Simulation summary

Crystal & Space group & Case & Theory & Remark & Result \\
\hline
TiSi2 & Fddd & randomly placed Ge atoms on Si sites, 2.9 per 100 lattice sites, or 4% of the Si sites & PBEsol & - & density of states at the Fermi level 0.38 states/(eV atom) \\
Ta & Im-3m & randomly placed Si atoms on Ta sites, 12.0 per 100 lattice sites & r2SCAN on PBEsol geometries & - & density of states at the Fermi level 0.89 states/(eV atom) \\
cobalt monosilicide (CoSi) & P2$_1$3 & free-standing (111) slab, 0.76 nm thick,, 12 atomic planes, top and bottom surfaces differ, upper one terminated by Co and cut 0.71 Å above the nearest underlying Si plane & PBEsol on rescaled r2SCAN geometries & functionals differ widely on its moments & density of states at the Fermi level 0.770 states/(eV atom) \\
tantalum nitride (TaN) & P$\bar{6}$m2 & isolated [10$\bar{1}$0] wire in vacuum, 1.23 nm in diameter,, 56-atom Ta$_{28}$N$_{28}$ repeat unit & RPBE on rescaled r2SCAN geometries & - & density of states at the Fermi level 0.294 states/(eV atom) \\
copper (Cu) & Fm$\bar{3}$m & free-standing (111) slab, 1.24 nm thick,, slab of 6 atomic layers, ordered F adlayer (9 atoms/nm²) on the top surface & r2SCAN & - & density of states at the Fermi level (per atom of the conductor) 0.297 states/(eV atom) \\
CoSi2 & Fm-3m & free-standing 0.61 nm thick (111) film, 6 atomic layers, both faces Si-terminated and cut 0.77 Å above the next Co layer, with 8.2 Cl atoms/nm² adsorbed in an ordered layer on the top face & PBEsol on rescaled r2SCAN geometries & - & density of states at the Fermi level (per atom of the conductor) 0.233 states/(eV atom) \\
zirconium nitride (ZrN) & Fm$\bar{3}$m & free-standing (100) slab, 0.92 nm thick,, 4-atomic-layer-thick film & r2SCAN & - & density of states at the Fermi level 0.410 states/(eV atom) \\
molybdenum (Mo) & Im$\bar{3}$m & B atoms dispersed at random in the lattice interstices, concentration of 12.0 per 100 host sites & LDA on PBEsol geometries & - & density of states at the Fermi level 0.68 states/(eV atom) \\
tantalum arsenide (TaAs) & I4$_1$md & free-standing (112) slab, 1.8 nm thick,, Ta-terminated upper face, dissimilar lower face, 16 atomic layers & RPBE on rescaled r2SCAN geometries & functionals differ widely on its moments & density of states at the Fermi level 0.498 states/(eV atom) \\
rhodium aluminide (RhAl) & Pm$\bar{3}$m & isolated [100] wire in vacuum, 0.58 nm in diameter,, 6-atom Al$_3$Rh$_3$ repeat unit & RPBE on rescaled r2SCAN geometries & - & density of states at the Fermi level 0.611 states/(eV atom) \\
aluminum (Al) & Fm$\bar{3}$m & isolated [110] wire in vacuum, 2.66 nm in diameter,, periodic cell containing 99 atoms & PBEsol on rescaled r2SCAN geometries & - & density of states at the Fermi level 0.416 states/(eV atom) \\
Rh & Fm-3m & free-standing 0.76 nm thick (100) film, 4 atomic layers, with 6.9 N atoms/nm² adsorbed in an ordered layer on the top face & RPBE on rescaled r2SCAN geometries & - & density of states at the Fermi level (per atom of the conductor) 1.59 states/(eV atom) \\